Computed values

| Crystal | Symmetry | System | Theory | Remark | Result |
|---|---|---|---|---|---|
| α-cristobalite SiO2(101) surface with 4.9 OCH3 groups per nm² | - | reaction aniline → C6H6N(CH3)* + H* (in which the surface's O-C bond parts, with what it took from the surface in brackets), slab cell with a surface area of 1.63 nm² | ωB97M-V//r2SCAN+rVV10 | not checked against measurements; a product has no bond to the surface, and might desorb | reaction energy with the products still adsorbed, referenced to the separated reactants -1.08 eV |
| polar orthorhombic (Pca21) Hf0.5Zr0.5O2 with Ge on 6.25% of the cation sites | - | stress-free, one quasi-random Hf15Zr15Ge2O64 cell | r2SCAN+rVV10 | - | effective CN of O 3.2; average first-shell bond length of O 2.110 Å |
| W on Ag(100) in pseudomorphic registry | - | 3 monolayers | r2SCAN+rVV10 | - | workfunction 4.71 eV; d_min(first layer–Ag_sub) 2.89 Å; Bader charge per atom in the first layer 0.17 e; layer-resolved Hirshfeld spin moment per atom of the top layer, absolute value 0.00 μ_B; d-band centre of the outermost atomic layer, referenced to the Fermi energy 0.01 eV |
| wurtzite AlN with Be on 6.25% of the cation sites and compensating vacancies on 2.08% of the N sites | - | stress-free, one quasi-random Al45Be3N47 cell | PBEsol | - | ε⊥(0) relative to c at fixed strain 8.45; static dielectric tensor component ε33 at fixed strain 10.02 |
| diamond cubic Si | Fd-3m | N on Si's site next to Sn on Si's site, in its lowest form at each charge | DD-r2SCAN | - | relaxation volume at charge +1, Fermi level at the top of the valence band -13.2 Å3; relaxation volume in charge state +1 with the Fermi level at the conduction band minimum -16.0 Å3; rate of change of the formation energy with equibiaxial tensile strain in (001), charge +1, Fermi level at the top of the valence band 104 meV/%; strain sensitivity of the defect formation energy under [110] uniaxial tensile stress, signed minimum over orientations (q = +1, Fermi level at VBM) 40 meV/%; formation energy change per unit tensile strain under [110] uniaxial stress, highest value over orientations, q = +1, EF at the valence band maximum 57 meV/% |
| isolated neutral Ag–Ba atom pair | - | lowest electronic state found, head-on collision, vs. center-of-mass energy | scalar-relativistic ωB97M-V | not checked against measurements | apsis of the collision at 1 eV 2.265 Å; apsis of the collision at 3 eV 2.078 Å; apsis of the collision at 10 eV 1.797 Å; apsis of the collision at 30 eV 1.522 Å; apsis of the collision at 100 eV 1.232 Å; apsis of the collision at 300 eV 0.988 Å |
| hydroxylated monoclinic ZrO2(-111), with 4.5 bridging OH per nm² | - | tetrakis(dimethylamido)zirconium adsorbed on a full inhibitor layer of (dimethylamino)trimethylsilane (bound by SiMe3(NMe2) + H* → SiC3H9* + C2H7N; 3.0 per nm²), 1.33 nm² cell, gas at 10 Pa | transition-state theory on r2SCAN+rVV10 | not checked against measurements; with estimated vibrations | log₁₀ of the equilibrium fractional surface coverage of the undissociated molecule at 250 °C, reactions excluded -9.0 |
| a-InZnO (In:Zn = 1:5) | - | O atom (bonded to 2 In and 2 Zn at 1.96 to 2.30 Å), undefected host, quenched structure no. 2 | r2SCAN | such values missed their lab check; a learned potential made the glass | NQCC C_Q for ¹⁷O 1.68 MHz; EFG asymmetry parameter η 0.40 |
| isolated neutral Mo–Ru atom pair | - | screened-to-unscreened ratio of the internuclear potential, for the lowest state found | scalar-relativistic r2SCAN | not checked against measurements | Coulomb screening factor for atoms 1.3 Å apart 0.00173; Coulomb screening factor for atoms 1.4 Å apart 0.000989; Coulomb screening factor for atoms 1.5 Å apart 0.000493; Coulomb screening factor for atoms 1.6 Å apart 0.000175; Coulomb screening factor for atoms 1.8 Å apart -0.000131; Coulomb screening factor for atoms 2 Å apart -0.000197 |
| Ti on Pt(111) in pseudomorphic registry | - | 2 monolayers | r2SCAN+rVV10 | the slab's magnetism may be an artefact | workfunction 4.25 eV; d_min(first layer–Pt_sub) 2.67 Å; layer-resolved Hirshfeld spin moment per atom of the top layer, absolute value 1.22 μ_B; d-band centre of the outermost atomic layer, referenced to the Fermi energy 1.34 eV |
| wz-AlN with Ge and compensating vacancies on 6.25% and 2.08% of the cation lattice sites, respectively | - | relaxed lattice parameters and positions (zero stress), one Al44Ge3N48 SQS, no configurational averaging | r2SCAN | the same calculation in r2SCAN+rVV10 missed its lab check | k_t² 6.6 % |
| cluster of 3 Mo atoms on a WS2 monolayer | - | most stable three-dimensional or standing geometry | r2SCAN+rVV10 | - | minimum intra-cluster Mo-Mo bond length 2.07 Å; shortest distance to a surface S atom 2.36 Å; qB(cluster) 0.84 e; net Hirshfeld spin moment of the cluster 1.2 μ_B; E_adh (vs. isolated cluster at its as-adsorbed geometry, positive if bound) 2.86 eV |
| the gas-phase ion-pair formation e⁻ + CHClBrI → CHClI⁺ + Br⁻ + e⁻ | - | - | r2SCAN-D4//ωB97X-D3(BJ) | not checked against measurements | minimum energy thermochemically required for the reaction at 0 K 7.06 eV |
| surface reaction HBr(ads) → Br(ads) + H(ads) on Si-terminated C49-phase TiSi2(021) (a < c < b setting) | - | - | r2SCAN+rVV10//rev-vdW-DF2 | not checked against measurements | reaction energy E_rxn, non-interacting separate adsorbates -1.96 eV |
| appearance of H⁺ from gaseous CHF2Br under electron impact (co-products: CF2Br + 2 e⁻) | - | - | ωB97M-V//ωB97X-D3(BJ) | - | minimum energy thermochemically required for the reaction at 0 K 17.72 eV |
| thermal ALD of molybdenum on Mo(110) with Mo(CH2CHCH2)4 as the precursor, followed by O2 and then H2 | - | doses: 10 Pa for 2 s then 100 Pa for 10 s then 100 Pa for 10 s, with 5 s purges | a mean-field microkinetic model on r2SCAN+rVV10//rev-vdW-DF2 (worse than guessing on published processes) | this model missed its lab check; the precursor already loosens a ligand as it lands; the model has no sink for the precursor's carbon, so any that stays limits growth; no sign that the precursor is stable; saturation is unsure, as dense layers rebuild the surface | maximum deposition temperature within the ALD window, scanned from 50 to 400 °C 400 °C |
| 4 ML WSe2 film with an AbA-CaC-AbA-BcB stacking pattern | - | sites labeled bottom to top, uppercase for anions and lowercase for cations | HSE06 on r2SCAN+rVV10 geometries | not checked against measurements | VBM at Γ relative to the vacuum level above -5.319 eV; layer-projected weight of the valence band maximum (VBM) on layer 1 from the bottom 7 %; layer-projected weight of the valence band maximum (VBM) on layer 2 from the bottom 32 %; layer-projected weight of the valence band maximum (VBM) on layer 3 from the bottom 45 %; layer-projected weight of the valence band maximum (VBM) on layer 4 from the bottom 16 %; E_CBM at wave vector 0.53 × ΓK w.r.t. the vacuum above the top surface -3.629 eV |
| gas-phase ion-pair formation e⁻ + AlMe2(dmae) → AlMe(dmae)⁺ + CH3⁻ + e⁻ | - | dmae: 2-dimethylaminoethoxo | B2GP-PLYP-D3(BJ)//ωB97X-D3(BJ) | not checked against measurements | minimum energy thermochemically required for the reaction at 0 K 8.50 eV |
| gas-phase dissociation Ta(vinyl)F4 → Ta(vinyl)F3 + F | - | - | ωB97M-V//ωB97X-D3(BJ) | not checked against measurements | bond cleavage energy at 0 K 6.06 eV |
| F on O's site in amorphous InGaZnO4 of low density (5.53 g/cm³) | - | mean over sites | r2SCAN | a learned potential made the glass; not checked against measurements | incorporation energy of ½F2 into the O vacancy (initial charge 0, final charge +1, Fermi energy at the CBM, negative if exothermic) -4.67 eV; incorporation energy of ½F2 into the O vacancy (initial charge +2, final charge +1, Fermi energy at the CBM, negative if exothermic) -4.53 eV |
| W at the Σ5 (210)[001] symmetric tilt grain boundary in fcc Cu | - | one solute atom per 0.86 nm² | r2SCAN | not checked against measurements | segregation energy to the free surface, referenced to a substitutional solute in bulk Cu, most favourable site on either fracture surface (negative favours segregation) -0.46 eV |
| 4H-silicon carbide | - | vanadium-on-C substitution, 1 × 10²⁰ cm⁻³ neutral defects at C k sites of the 4H polytype, 3 unpaired electrons each, off-site V after relaxation (similar to a vacancy–interstitial pair), isotropic average | PBEsol (partly with r2SCAN force constants) + T-matrix and Boltzmann transport | the same calculation in r2SCAN missed its lab check; leaves out scattering by the defect's spin or reorientation; from a small supercell, whose images affect the defect strongly | lattice thermal conductivity κL at 200 K 262 W/mK; lattice thermal conductivity κL at 400 K 114 W/mK; lattice thermal conductivity κL at 600 K 78.6 W/mK |
| polar orthorhombic (Pca21) HfO2 | - | (011) thin film under -1% biaxial strain | r2SCAN+rVV10 | - | effective CN of Hf 6.8; average first-shell bond length of Hf 2.126 Å; effective CN of O 3.4; average first-shell bond length of O 2.124 Å |
| Ti on Mo(100) in pseudomorphic registry | - | 3 monolayers | r2SCAN+rVV10 | the slab's magnetism may be an artefact | workfunction 3.44 eV; d_min(first layer–Mo_sub) 2.72 Å; layer-resolved Hirshfeld spin moment per atom of the top layer, absolute value 0.14 μ_B; d-band centre of the outermost atomic layer, referenced to the Fermi energy 1.14 eV |